Simulation summary

vdW-DF2 gives W(CO)$_6$ on clean W(110) (coverage 0.88 per nm², reacted: split into WC5O5 (on W) and CO (on W), 1 W-C bond opened) (remark: the same calculation in r2SCAN+rVV10 missed its lab check; other products may be lower) an E$_{ads}$ for reactive adsorption from the gas phase (negative if exothermic) of -2.89 eV.
r²SCAN+rVV10 predicts that the etch step (*O)3SiH + HF(g) → (*O)2SiHF + *OH (HF breaking the Si-O back bond) on low-cristobalite SiO$_2$(101) carrying 4.9 single silanol (≡Si–OH) sites per nm² (A$_{cell}$ = 1.63 nm²) has a zero-point energy correction to the barrier relative to the adsorbed reactant of -0.06 eV, a ZPE correction to the transition-state energy relative to the separated reactants of 0.01 eV, a ZPE(adsorbed reactant state) − ZPE(separated reactants) of 0.08 eV and a zero-point term in the energy of reaction, referenced to the separated reactants of 0.10 eV.
B2GP-PLYP-D3(BJ)//ωB97X-D3(BJ) gives the gas-phase dissociative electron attachment e⁻ + H2CS → CH2⁻ + S (remark: not checked against measurements) a thermodynamic threshold (T = 0 K) of 4.91 eV.
PW6B95-D3(BJ)//ωB97X-D3(BJ) gives the product complex of the gas-phase reaction Si(CH3)2(N(CH3)2)2 + Si(OH)2(OSiH3)2 → Si(CH3)2(N(CH3)2)(OSi(OH)(OSiH3)2) + HN(CH3)2 (singlet; second reactant: a molecular model of a geminal silanol; surface modeled: silica) (remark: not checked against measurements) a H$_{rel}$ (298 K, separated reactants as zero) of -129.1 kJ/mol.